DFT results

Compound; System; Method; Remark; Log10 of the equilibrium fractional coverage by the intact molecule, ignoring reactions (250 °C)
a-HfO2 with a surface OH coverage of 6.7 per nm²; "tris(methylcyclopentadienyl)yttrium adsorbed on a full inhibitor layer of aniline (bound by aniline + OH* → C6H6N* + H2O; 4.2 per nm²), at a gas pressure of 10 Pa, in a 1.19 nm² simulation cell"; transition-state theory on ωB97M-V//r²SCAN+rVV10; "not checked against measurements; one patch of a glass that a learned potential made; with estimated vibrations"; -5.4